With DFT (PBE), we obtain for P$_{Ge}$ (site 2 of 3) in SnSi$_5$C$_3$Ge$_3$ [Cm] (8.33% P-doped) an average DOS within approximately ±0.4 eV of the Fermi level of 0.156 states/eV per atom.

With DFT (PBEsol), we obtain for a sheet of Bi3Sb3Se3TeS5 (remark: doubtful) a valence band maximum below the vacuum level of 5.55 eV.